Computed values

r2SCAN+rVV10 gives the band of the bend of OH bonded to Ga and Si (one mode per cell) at the reacting site before the step Ga-O-H* + HfCl4 → Ga-O-HfCl3* + HCl (earlier: GaMe3 binds at O-H and loses Me as CH4, then H2O replaces the grafted group's Me with OH, releasing CH4 (twice)) on SiO2(101) (α-cristobalite, 4.9 single silanols/nm²) (cell covering 1.6 square nanometres) (remark: such values missed their lab check in r2SCAN+rVV10) a harm. freq. of 1096 1/cm.